Simulation summary

r²SCAN predicts that the 24 In atoms in amorphous InGaZnO4 (cooled at 270 K/ps) (defect-free, quenched sample 5) (remark: not checked against measurements; a learned potential made the glass) has a mean In 1s core-level binding-energy shift in the initial-state approximation for the 14 sites bonded to 5 O, with respect to the mean of all In sites of 0.03 eV and a mean In 1s core-level binding-energy shift in the initial-state approximation for the 9 sites bonded to 6 O, with respect to the mean of all In sites of -0.02 eV.